DFT results

At the r²SCAN ΔSCF on r²SCAN+rVV10 geometries level, a surface Co atom (bonded to 9 Co, and to I of the adsorbate; level with the adsorbate-free surface's top heavy atom; one of 7 alike) beside intact adsorbed HfI4 on clean Co(0001) (1.19 nm⁻² coverage) (remark: its lab check passed, but had no case like this; its calibration, in a metal, may not carry over; about the mean of a spin-split line) shows a core-level Co 2p3/2 binding energy (from the Fermi level, calibrated to one measured line) of 778.27 eV.